Simulation summary

## monoclinic Fe5Ni7 in C2/m
r2SCAN results
minimum optical phonon frequency ω_min at the Γ point (imaginary modes negative): 133.4 1/cm

## monoclinic Ta2WMo6 in C2/m
EAM (force field) results
minimum optical phonon frequency ω_min at the Γ point (imaginary modes negative): 121.3 1/cm

## rhombohedral Li2YO6I in R-3
PBEsol results
minimum optical phonon frequency ω_min at the Γ point (imaginary modes negative): 157.4 1/cm

## orthorhombic Au3Al2 in Pnma
PBEsol results
minimum optical phonon frequency ω_min at the Γ point (imaginary modes negative): 34.96 1/cm

## tetragonal La2ScTe2S2 in I4/mmm
MACE-MPA-0 (machine-learned potential) results
minimum optical phonon frequency ω_min at the Γ point (imaginary modes negative): 33.91 1/cm

## hexagonal TiPdGe in P-6m2
PBEsol results
minimum optical phonon frequency ω_min at the Γ point (imaginary modes negative): 88.31 1/cm

## tetragonal Pd7InGe2 in I4/mmm
PET-OMAD-S (machine-learned potential) results
minimum optical phonon frequency ω_min at the Γ point (imaginary modes negative): 71.45 1/cm

## rhombohedral ordered Mg0.25Hg0.25Zn0.5S in R3m
PET-OMat-S (machine-learned potential) results
minimum optical phonon frequency ω_min at the Γ point (imaginary modes negative): 32.50 1/cm

## trigonal Mg6Rh2Pd in P-3m1
PBEsol results
minimum optical phonon frequency ω_min at the Γ point (imaginary modes negative): 80.91 1/cm

## hexagonal Ti5In in P-62m
MACE-MPA-0 (machine-learned potential) results
minimum optical phonon frequency ω_min at the Γ point (imaginary modes negative): 71.53 1/cm

## monoclinic ordered K0.5Na0.5RuO3 in C2/c
r2SCAN results
remark: not the ground state
minimum optical phonon frequency ω_min at the Γ point (imaginary modes negative): 53.25 1/cm

## Cs2NiH4 in I4/mmm
MACE-MPA-0 (machine-learned potential) results
minimum optical phonon frequency ω_min at the Γ point (imaginary modes negative): 38.16 1/cm

## monoclinic MgAg5Ga6 in C2/m
PBEsol results
minimum optical phonon frequency ω_min at the Γ point (imaginary modes negative): 54.01 1/cm

## rhombohedral InAu3Sn3 in R-3
PBEsol results
minimum optical phonon frequency ω_min at the Γ point (imaginary modes negative): 17.26 1/cm

## Pb2Sn4S3Se3 in P2/m
PET-OMat-S (machine-learned potential) results
minimum optical phonon frequency ω_min at the Γ point (imaginary modes negative): -38.80 1/cm

## CsHSe in R3m
PBEsol results
minimum optical phonon frequency ω_min at the Γ point (imaginary modes negative): 57.10 1/cm

## KAuCl2 in P63/mmc
PBEsol results
minimum optical phonon frequency ω_min at the Γ point (imaginary modes negative): 15.37 1/cm
average high-frequency dielectric constant: 2.440
long-wavelength refractive index n_∞ averaged over polarisation directions: 1.562
birefringence n_∥ − n_⊥ relative to the optic axis: 0.246

## trigonal HfPd2P2 in P-3m1
PBEsol results
minimum optical phonon frequency ω_min at the Γ point (imaginary modes negative): 116.9 1/cm

## orthorhombic Sc6Zn5Sn in Cmmm
PET-MAD-S 1.6 (machine-learned potential) results
minimum optical phonon frequency ω_min at the Γ point (imaginary modes negative): 53.31 1/cm

## hexagonal Ca3Ag3As2Sb in P-62m
PBEsol results
minimum optical phonon frequency ω_min at the Γ point (imaginary modes negative): 64.32 1/cm

## tetragonal Hf2RhZn in P4/mmm
PBEsol results
minimum optical phonon frequency ω_min at the Γ point (imaginary modes negative): 89.57 1/cm

## tetragonal WPtNi2 in I-4m2
MACE-MPA-0 (machine-learned potential) results
minimum optical phonon frequency ω_min at the Γ point (imaginary modes negative): 137.9 1/cm

## rhombohedral AgCu3Ni2Sn2 in R-3m
MACE-MPA-0 (machine-learned potential) results
minimum optical phonon frequency ω_min at the Γ point (imaginary modes negative): 60.11 1/cm

## Mg2Pd3As2 in C2/m
PBEsol results
minimum optical phonon frequency ω_min at the Γ point (imaginary modes negative): 66.01 1/cm